Calculated properties

CoNi6Zn (Fm-3m, no. 225) was studied in phonons alone in PBEsol, with the spins held in order, at 300 K, where its phonon-limited resistivity at 300 K equals 3.77 μΩ cm and its phonon-limited mean free path of electrons at 300 K equals 36.7 nm.
Within phonons alone in r2SCAN, at 300 K, ScGa2Al (P4/mmm, no. 123) (spin-orbit: if heavy) is found to have a phonon-limited resistivity at 300 K of 10.54 μΩ cm and a mean free path of electrons at 300 K in r2SCAN, with any correction for spin-orbit coupling of 11.7 nm.
Within phonons alone in r2SCAN, at 300 K, Cu3Au-type PdCu3 (spin-orbit: if heavy) is found to have a phonon-limited resistivity at 300 K of 2.75 μΩ cm and a mean free path of electrons at 300 K in r2SCAN, with any correction for spin-orbit coupling of 32.5 nm.
Within the Boltzmann equation for a metal (on r2SCAN's electron-phonon coupling, with PBEsol's spin-orbit correction), ReTcO6 (Fm-3m, no. 225) (spin-orbit: if heavy) is found to have a phonon-limited resistivity at 300 K of 7.92 μΩ cm, a phonon-limited resistivity at 300 K along the best direction in r2SCAN, with any correction for spin-orbit coupling of 7.92 μΩ cm, a ratio of the highest to the lowest resistivity by direction in r2SCAN, with any correction for spin-orbit coupling of 1.00, a mean free path of electrons at 300 K in r2SCAN, with any correction for spin-orbit coupling of 17.3 nm, a Drude lifetime of the electrons at 300 K in r2SCAN, with any correction for spin-orbit coupling of 20.8 fs and a resistivity at 300 K of a square wire 8 nm wide in r2SCAN, with any correction for spin-orbit coupling of 14.9 μΩ cm.